First-principles data

Task: estimate the PBEsol result for Lu2AuCuGe2 (space group P3m1) (on the lattice of Y2AuCuGe2) (remark: doubtful).
Answer: c-axis Drude plasma frequency 1.205 eV and (ρλ)_c 125.0 10⁻¹⁶ Ω m²

Task: estimate the r2SCAN result for GaIn2Te3 (space group P-3m1) ((0001) biaxial strain, ε = -2%) (remark: doubtful).
Answer: c-axis Drude plasma frequency 5.700 eV and energy relative to the unstrained structure 4.982 meV/atom